crystal & case & method & remark & result \\
\hline
free-standing (112) slab of tetragonal (P42/nmc) ZrO$_{2}$ with 16 cation layers & Miller indices referred to a 3.6 × 3.6 × 5.2 Å cell, clean surface & r2SCAN+rVV10 & not checked against measurements & effective coordination number (ECoN) of cation layer 7, counted from the surface (average of the two surfaces) 6.7; effective coordination number (ECoN) of cation layer 8, counted from the surface (average of the two surfaces) 6.6 \\
a free-standing (110) film of 8 cation layers cut from tetragonal (P42/nmc) HfO2 & indexed on a 3.6 × 3.6 × 5.2 Å cell, with 2 × (O replaced by 2 F) on each face per 26 Å² cell & r2SCAN+rVV10 & not checked against measurements; it may have no barrier to the lower form; only metastable & ECoN in cation layer 7 (numbered from the side with the higher vacuum level) 6.6; ECoN in cation layer 8 (numbered from the side with the higher vacuum level) 6.9 \\
a free-standing (210) film of 7 cation layers cut from antipolar orthorhombic (Pbca) Hf0.5Zr0.5O2 & indexed on a 10.0 × 5.2 × 5.1 Å cell, Hf and Zr in alternate planes, bare & r2SCAN+rVV10 & not checked against measurements & ECoN in cation layer 7 (numbered from the side with the higher vacuum level) 5.3 \\